At the detailed balance with unit sticking on r2SCAN+rVV10//rev-vdW-DF2 level, AlH2(hfac) adsorbed on the Cu(111) surface (hfac: hexafluoroacetylacetonate) (remark: the same calculation in rev-vdW-DF2 missed its lab check on binding energies; a bond is so stretched that an adsorbate may be little more than its pieces) shows a log10 of the desorption rate constant in s⁻¹ (200 °C) of -2.0, a log10 of the desorption rate constant in s⁻¹ (300 °C) of 1.4 and a log10 of the desorption rate constant in s⁻¹ (400 °C) of 3.9.

At the DFT (r2SCAN) level, the 11 O atoms (those within 4 Å of the defect) at an O vacancy (charge +2; the missing O was bonded to 2 Ga and 3 Zn; nearest metals Zn at 2.1 Å, Ga at 2.2 Å, Zn at 2.4 Å, Zn at 2.4 Å and Ga at 2.8 Å) in low-density amorphous InGaZnO4 (5.53 g/cm³) (remark: not checked against measurements; a learned potential made the glass; includes a lasting rearrangement of the glass; without the cell's charged background, about 0.2 eV higher per unit of positive charge) shows a mean initial-state O 1s binding-energy shift (relative to the same atoms without the defect) of 0.12 eV.

At the r2SCAN with HSE06 band edges level, interstitial C in wurtzite GaN in P63mc (in the growth that favours it most, with chemical potentials relative to the elements of 0 eV for C) (remark: a lower state may be missing; the defect may not keep this charge in a larger cell; not checked against measurements) shows a formation energy with Fermi level at valence band top (charge -2) of 12.85 eV.

At the PBEsol on r2SCAN geometries level, Os substituting for Au at the unstable stacking fault for 1/6[11-2] slip on (111) in cubic Au (gold) in Fm-3m (remark: not checked against measurements; this method finds another magnetic state) shows a segregation energy (on the site nearest the fault plane, negative if bound) of 0.175 eV and a segregation energy (on the lowest site near the fault, negative if bound) of 0.011 eV.

At the RPBE on rescaled r2SCAN geometries level, a free-standing 1.66 nm diameter [110] nanowire of NiSi2 in Fm-3m (63 atoms per repeat, as Ni21Si42, 300 K, current along the wire) (remark: not checked against measurements) shows a ballistic conductance (Fermi level shifted by -0.2 eV) of 14.7 G₀, a ballistic conductance (Fermi level shifted by -0.1 eV) of 15.7 G₀, a ballistic conductance (Fermi level shifted by +0.1 eV) of 14.8 G₀ and a ballistic conductance (Fermi level shifted by +0.2 eV) of 14.7 G₀.

According to DFT (r2SCAN), the Σ5 (310)[001] symmetric tilt grain boundary in L12 Al3Sc has a radius of the largest interstitial hole, to the nearest nucleus of 2.33 Å.

According to DFT (r2SCAN), a Zn atom (bonded to 5 O; 3.95 Å from the defect) at an O vacancy (charge +2; the missing O was bonded to 1 In and 3 Zn; nearest metals Zn at 1.9 Å, In at 2.6 Å, Zn at 2.7 Å, Zn at 2.7 Å and Zn at 3.1 Å) in amorphous ternary oxide containing indium and zinc in a mole ratio of 1 to 3 (remark: such values missed their lab check; a learned potential made the glass; the sign means little, as η is near 1) has a quadrupole coupling C_Q of ⁶⁷Zn of 18.1 MHz and a field-gradient asymmetry η of 0.96.

According to RPBE, a junction of one Al-terminated and one Al2-terminated θ-CuAl2(110) electrode separated by a layer of O with an areal density of 27.8 atoms nm⁻² (bottom-up layer sequence, 0° between close-packed rows) (remark: the same calculation in r2SCAN missed its lab check; an idealized interface; the parted faces rebuild; a lower structure may exist) has a work of separation (at the weakest cut) of 1.38 J/m².

According to r2SCAN+rVV10, the reaction Al-O + NH3 → Al-NH2 + H-O of one molecule with one Al-O bond in amorphous Al2O3 (at one 1.91 Å bond picked as typical, with the attacked Al bonded to 5 O, and the leaving O to 4 Al at angles of 91°, 92° and 156° to the bond, in the product) (remark: a learned potential made the glass; other bonds change too; the attacked bond doesn't fully break) has a distance from the attacked Al to the leaving O of 2.35 Å, a distance from the attacked Al to the molecule's N of 1.95 Å, a distance from the molecule's N to the transferred H of 1.96 Å and a distance from the leaving O to the transferred H of 0.98 Å.

According to DFT (r2SCAN), an In atom (neighbours O at 2.14, 2.15, 2.27 and 2.30 Å; nearest metal Zn at 3.29 Å; 2.18 Å from the defect) with the most spin in its sphere at an O vacancy (charge +1; the missing O was bonded to 1 In and 3 Zn; nearest metals In at 2.2 Å, Zn at 2.2 Å, Zn at 2.3 Å, Zn at 2.5 Å and Zn at 3.7 Å) in amorphous phase of In-Ga-Zn-O with 2:1:2 cation stoichiometry (remark: a learned potential made the glass; it may ionize in a larger cell; this form is never the stable one in HSE06) has a net s spin on the atom (in its PAW sphere) of 0.150 electrons, a net p spin on the atom (in its PAW sphere) of 0.067 electrons and a net d spin on the atom (in its PAW sphere) of 0.001 electrons.

According to PBE0-D3(BJ)/SMD//B3LYP-D4 with no outer waters, the aqueous half-reaction [SnCl2(OH)4]²⁻ + 2 H⁺ + 2 e⁻ ⇌ [SnCl2(OH)2]²⁻ + 2 H2O (remark: the same calculation in ωB97M-V/SMD missed its lab check; the method's mean absolute error on like measurements is 0.38 V) has a standard reduction potential vs SHE of 0.22 V.

At the r2SCAN+rVV10 with HSE06 band edges level, a fluorine interstitial in gamma-indium monoselenide in R3m (μi = μi(pure element) for every species) (remark: a lower state may be missing; not checked against measurements) shows a formation energy with Fermi level in mid gap of -3.19 eV and a most stable charge with Fermi level in mid gap of -1 e.

At the PBE0-D3(BJ) level, the gas-phase reaction Al(N(CH3)2)2(Me-amd) → Al(CH3NC(CH2)NCH3)(N(CH3)2) + HN(CH3)2 (Me-amd: N,N'-dimethylacetamidinate) shows a magnitude of the transition state's imaginary frequency of 1427 cm-1, a C-H distance in the transition state (breaking bond) of 1.476 Å, a Al-N distance in the transition state (breaking bond) of 1.929 Å and a N-H distance in the transition state (forming bond) of 1.39 Å.

According to HSE06 + Boltzmann transport with a constant mean free path, alpha-AuTi (at the r2SCAN equilibrium geometry) (remark: not checked against measurements) has a transverse orbital magnetoresistance Δρ/ρ (averaged over three axes, with field times mean free path at 100 T nm) of 0.26 %, a transverse orbital magnetoresistance Δρ/ρ (averaged over three axes, with field times mean free path at 1000 T nm) of 14 %, a longitudinal orbital magnetoresistance Δρ/ρ (averaged over three axes, with field times mean free path at 100 T nm) of 0.072 % and a longitudinal orbital magnetoresistance Δρ/ρ (averaged over three axes, with field times mean free path at 1000 T nm) of 3.1 %.

At the r2SCAN-D4//ωB97X-D3(BJ) level, the exchange reaction MoF6(g) + Al(C2H5)3(g) → Mo(C2H5)F5(g) + Al(C2H5)2F(g) (remark: not checked against measurements) shows a reaction enthalpy at 298 K of -83.1 kJ/mol.

At the HSE06 on r2SCAN geometries level, an O atom (bonded to 3 In and 1 Zn; 3.66 Å from the defect) at an O vacancy holding two H (charge +2; as one H on metal and a hydroxyl; the missing O was bonded to 2 In and 1 Zn; nearest metals Zn at 1.9 Å, In at 2.0 Å, In at 2.3 Å, In at 3.2 Å and In at 3.4 Å) in amorphous ternary oxide containing indium and zinc in a mole ratio of 1 to 1 (remark: such values missed their lab check; a learned potential made the glass) shows a quadrupole coupling C_Q of ¹⁷O of -1.95 MHz.

According to transition-state theory on optB88-vdW//r2SCAN+rVV10, the reaction Hf(NMe2)4 → HfC8H24N4(H)* (in which the surface's O-H bond parts, with what it took from the surface in brackets; Hf(NMe2)4 = tetrakis(dimethylamido)hafnium) at a full inhibitor layer of bis(dimethylamino)dimethylsilane (bound by SiMe2(NMe2)2 + H* → SiC4H12N* + C2H7N; 1.7 per nm²), less one molecule per cell, on amorphous HfO2 with 6.7 OH per 100 Å² of surface (10 Pa gas pressure, 1.19 nm² cell) (remark: not checked against measurements; one patch of a glass that a learned potential made; other bonds change too; the product can fall back, so it assumes a further step that takes 1 s; with estimated vibrations) has a log10 of the net rate per site in s⁻¹, ignoring competing reactions (150 °C) of 4.1, a log10 of the net rate per site in s⁻¹, ignoring competing reactions (250 °C) of 4.1 and a log10 of the net rate per site in s⁻¹, ignoring competing reactions (350 °C) of 3.9.

At the DFT (r2SCAN) level, an O atom (bonded to 2 Ga and 1 Zn; 3.14 Å from the defect) at interstitial H (charge -1; as a hydroxyl; nearest metals Ga at 2.4 Å, Zn at 2.5 Å, Zn at 2.5 Å, Zn at 2.6 Å and Zn at 3.0 Å) in amorphous ternary oxide containing gallium and zinc in a mole ratio of 1 to 2 (remark: such values missed their lab check; a learned potential made the glass; it may ionize in a larger cell; metals trap two of the electrons, and in HSE06 such forms are almost never as stable as charge +1) shows a quadrupole coupling C_Q of ¹⁷O of 5.36 MHz and a field-gradient asymmetry η of 0.46.

At the r2SCAN-D4/SMD//B3LYP-D4 with no outer waters level, the complexation of aqueous [Ti(C2H3O2)(OH)3(H2O)] by C2H4O2 to form [TiO(C2H3O2)2(H2O)2] with loss of H2O (ligand, in any protonation state: acetate) (remark: not checked against measurements, and ωB97M-V/SMD's mean absolute error on binding constants is 8.1 log units) shows a log10 of the equilibrium constant at 25 °C of 1.0.

At the RPBE//r2SCAN+rVV10 level, the reaction YI* + 2 F* → Y vacancy + YF2I(g) at a top Y atom (originally bonded to 8 F) on YF3(010) (surface unit cell of 1.66 nm²) (remark: not checked against measurements) shows a desorption energy of the etch product of 3.11 eV.

According to rev-vdW-DF2, the band of the wag of NH2 bonded to two Si (one mode per cell) at the reacting site before the step N-MoCl4* + NH3 → N-MoCl3(NH2)* + HCl (earlier: MoCl5 binds at N-H and loses Cl as HCl; one surface proton had also moved) on (0001) face of beta-Si3N4 carrying 6.0 NH2 sites and 6.0 NH sites per nm² (1.5 nm² supercell) (remark: not checked against measurements) has an infrared intensity (per cell, field normal to the surface) of 8.9 km/mol.

At the hybrid DFT (HSE06) level, a defect pair of an antimony atom occupying a silicon lattice site and a boron atom occupying a germanium lattice site in zinc blende Si0.5Ge0.5 (ordered alloy, lowest-energy configuration for each charge state) (remark: not checked against measurements) shows a relaxation volume (charge 0) of -8.9 Å³, a slope of the formation energy with tensile biaxial strain in the (001) plane (charge 0) of 61 meV/%, a slope of the formation energy with tensile strain under uniaxial stress along [110] (charge 0, minimum over orientations) of 23 meV/% and a slope of the formation energy with tensile strain under uniaxial stress along [110] (charge 0, maximum over orientations) of 35 meV/%.

At the DFT (r2SCAN) level, O-site N near the a-Al2O3/a-InGaZn4O7 interface (6.4 Å from interface 1 on the amorphous InGaZn4O7 side) (remark: one site in one model; a metastable level in HSE06; the glass itself may hold the carrier; includes a wider rearrangement of the stack; the same calculation in HSE06 missed its lab check) shows a transition level above valence band of amorphous InGaZn4O7 (+1/0) of 0.82 eV.

At the r2SCAN+rVV10//rev-vdW-DF2 level, the fragmentation of adsorbed CHNH2 into NH2 and CH adspecies on Si-terminated t-WSi2(112) (remark: not checked against measurements; the surface itself rearranges) shows a reaction energy (each species adsorbed separately) of -1.60 eV.